Computed values

## gas-phase dipolar dissociation e⁻ + W(CO)2(NH3) → W(CO)(NH3)⁻ + CO⁺ + e⁻
ωB97M-V//ωB97X-D3(BJ) results
remark: not checked against measurements; spin-contaminated
thermochemical threshold energy at 0 K: 15.65 eV

## gas-phase dissociative ionization e⁻ + AlMe2(NCO) → AlMe(NCO)⁺ + CH3 + 2 e⁻
r2SCAN-D4//ωB97X-D3(BJ) results
remark: not checked against measurements
thermochemical threshold energy at 0 K: 10.25 eV

## gas-phase DEA reaction SeO2 + e⁻ → SeO⁻ + O
PBE0-D3(BJ)//ωB97X-D3(BJ) results
remark: not checked against measurements
thermochemical threshold energy at 0 K: 2.50 eV

## S⁺ fragment ion production via e⁻ + WSF3 → WF3 + S⁺ + 2e⁻ in the gas phase
CCSD(T)//ωB97X-D3(BJ) results
remark: not checked against measurements; a large triples correction; a ground state's spin is unsure
thermochemical threshold energy at 0 K: 15.16 eV

## dipolar dissociation (DD) channel e⁻ + SiF(OSiH3) → [SiH3O]⁻ + [SiF]⁺ + e⁻ (gas phase)
r2SCAN-D4//ωB97X-D3(BJ) results
remark: not checked against measurements
thermochemical threshold energy at 0 K: 9.93 eV

## gas-phase dissociative ionization e⁻ + GeH3(OiPr) → GeH2(OiPr)⁺ + H + 2 e⁻
CCSD(T)//ωB97X-D3(BJ) results
remark: not checked against measurements
thermochemical threshold energy at 0 K: 10.58 eV

## gas-phase ion-pair formation e⁻ + CuCl(C2Me2) → Cu(C2Me2)⁺ + Cl⁻ + e⁻, C2Me2: 2-butyne
B2GP-PLYP-D3(BJ)//ωB97X-D3(BJ) results
remark: not checked against measurements
thermochemical threshold energy at 0 K: 7.26 eV

## the gas-phase dissociative electron attachment e⁻ + NbMe → Nb⁻ + CH3
ωB97M-V//ωB97X-D3(BJ) results
remark: not checked against measurements; an atom's spin-orbit lowering may be too small
thermochemical threshold energy at 0 K: 1.82 eV

## the gas-phase dissociative electron attachment e⁻ + ClO2F → ClO2⁻ + F
CCSD(T)//ωB97X-D3(BJ) results
remark: not checked against measurements
thermochemical threshold energy at 0 K: -0.03 eV

## gas-phase ion-pair formation e⁻ + WF6(SMe2) → WF5(SMe2)⁺ + F⁻ + e⁻
ωB97M-V//ωB97X-D3(BJ) results
remark: not checked against measurements
thermochemical threshold energy at 0 K: 8.50 eV

## H⁺ fragment ion production via e⁻ + NiHI → NiI + H⁺ + 2e⁻ in the gas phase
B2GP-PLYP-D3(BJ)//ωB97X-D3(BJ) results
remark: not checked against measurements
thermochemical threshold energy at 0 K: 15.19 eV

## gas-phase dissociative ionization e⁻ + Et2S2 → CH3CH2SSCH2 + CH3⁺ + 2 e⁻, parent molecule: diethyl disulfide
ωB97M-V//ωB97X-D3(BJ) results
remark: not checked against measurements
thermochemical threshold energy at 0 K: 13.31 eV

## the gas-phase dissociative electron attachment e⁻ + BH(OH)2 → BH(OH) + OH⁻
CCSD(T)//ωB97X-D3(BJ) results
remark: not checked against measurements
thermochemical threshold energy at 0 K: 4.58 eV

## gas-phase dissociative ionization e⁻ + BMe2(iPr) → BMe(iPr) + CH3⁺ + 2 e⁻
r2SCAN-D4//ωB97X-D3(BJ) results
remark: not checked against measurements
thermochemical threshold energy at 0 K: 14.23 eV

## gas-phase ion-pair dissociation e⁻ + CHCl2I → CCl2I⁺ + H⁻ + e⁻
B2GP-PLYP-D3(BJ)//ωB97X-D3(BJ) results
remark: not checked against measurements
thermochemical threshold energy at 0 K: 11.06 eV

## gas-phase dipolar dissociation e⁻ + MnBr(CO)4 → MnBr(CO)3⁻ + CO⁺ + e⁻
ωB97M-V//ωB97X-D3(BJ) results
remark: not checked against measurements; the double hybrid and the other functionals disagree
thermochemical threshold energy at 0 K: 13.21 eV

## gas-phase dissociative ionization e⁻ + Mo(EtCp)(CO)2(NO) → Mo(CO)2(NO)⁺ + EtCp + 2 e⁻
ωB97M-V//ωB97X-D3(BJ) results
remark: not checked against measurements
thermochemical threshold energy at 0 K: 11.69 eV

## dissociative electron capture by gaseous SiF4(NH3) to give SiF3(NH3) + F⁻
CCSD(T)//ωB97X-D3(BJ) results
remark: not checked against measurements
thermochemical threshold energy at 0 K: 3.61 eV

## gas-phase dissociative ionization e⁻ + W(NtBu)2(NMe2)2 → W(NtBu)2(NMe2)⁺ + NMe2 + 2 e⁻
B2GP-PLYP-D3(BJ)//ωB97X-D3(BJ) results
remark: not checked against measurements
thermochemical threshold energy at 0 K: 10.07 eV

## gas-phase dissociative ionization e⁻ + SiMe3(NiPr2) → SiMe2(NiPr2) + CH3⁺ + 2 e⁻
PBE0-D3(BJ)//ωB97X-D3(BJ) results
remark: not checked against measurements
thermochemical threshold energy at 0 K: 13.68 eV

## gas-phase dissociative ionization e⁻ + TeMeCl → TeMe⁺ + Cl + 2 e⁻
B2GP-PLYP-D3(BJ)//ωB97X-D3(BJ) results
remark: not checked against measurements
thermochemical threshold energy at 0 K: 10.85 eV

## gas-phase dissociative ionization e⁻ + Si(OH)2(OMe)2 → Si(OH)2(OMe) + OCH3⁺ (rearranged) + 2 e⁻
PBE0-D3(BJ)//ωB97X-D3(BJ) results
remark: not checked against measurements
thermochemical threshold energy at 0 K: 12.37 eV

## Fe–I bond scission on electron attachment to gas-phase FeI giving Fe⁻ and neutral I
PBE0-D3(BJ)//ωB97X-D3(BJ) results
remark: not checked against measurements; includes a large, rough spin-orbit shift; a ground state's spin is unsure
thermochemical threshold energy at 0 K: 2.19 eV

## dipolar dissociation (DD) channel e⁻ + TeH(SH) → [SH]⁻ + [TeH]⁺ + e⁻ (gas phase)
ωB97M-V//ωB97X-D3(BJ) results
remark: not checked against measurements
thermochemical threshold energy at 0 K: 8.89 eV